Calculated properties

Compound; Space group; Case; Theory; Remark; Isotropic ²⁷Al hyperfine coupling a [MHz]; Axial ²⁷Al hyperfine coupling b (A∥ = a + 2b) [MHz]
wurtzite AlN; P63mc; Ga on Al's site next to Li on Al's site, charge +1, spin 3/2, about Cs symmetry, nucleus: Al with 4 N at 1.87 to 1.89 Å, 3.81 Å from the atom with the most spin, mean of 2 alike; hybrid DFT (HSE06); the isotropic part lacks core polarization; -8.84; 0.41
α-Al2O3; -; Mg(Al)-Y(Al) associate, charge +1, spin 1, about C1 symmetry, nucleus: Al with 6 O at 1.83 to 2.01 Å, 1.88 Å from the atom with the most spin; r²SCAN on HSE06 geometries; the isotropic part lacks core polarization; -11.2; 0.41